Calculated properties

* LiBaNiF6 (Cc): r²SCAN+U shifted to the HSE06 gap refractive index (589 nm, 34° from c) 1.54, refractive index along the b axis at 589 nm 1.55, real part of the refractive index at 589 nm with the electric field 35° off the a axis 1.60
* Sr3Fe2O8 (R-3m): r²SCAN+U Néel temperature 22 K, magnetic transition temperature from mean-field theory (MFT) 40 K, Curie-Weiss temperature θ_CW 6.3 K, magnon band width 12 meV, maximum spin-wave velocity 3.8 km s⁻¹, lowest spin-wave speed c_min 0.70 km s⁻¹
* La2CoRu2 (Immm, no. 71): r2SCAN R(450 nm) 57 %, R(550 nm) 55 %, R(633 nm) 57 %, R(650 nm) 57 %
* Rb6OSe2 (P-3m1, no. 164): HSE06 calculated bandgap 2.68 eV
* PdS6I2 (P-1, no. 2): r²SCAN+rVV10 shifted to the HSE06 gap long-wavelength index of refraction 2.71, ion-clamped dielectric constant 7.32, RI at 589 nm 3.13, birefringence Δn at long wavelengths 0.461, optical anisotropy Δn (589 nm) 0.724, direct-transition absorption onset at α = 1 × 10⁴ cm⁻¹ 1.89 eV
* Y2Co3Si (P63/mmc, no. 194): r2SCAN net magnetic moment μ 0.59 μB/atom
* ZrMnFe (Imma): r2SCAN average QTAIM charge of Zr 1.25 e, average QTAIM charge of Mn -0.46 e, average QTAIM charge of Fe -0.78 e
* Y3RhIr2Zn3 (P-62m, no. 189): r2SCAN small-sphere absorption in water over the 400–700 nm range 14 μm²/μm³, small-sphere absorption in water over the 700–1350 nm range 4.2 μm²/μm³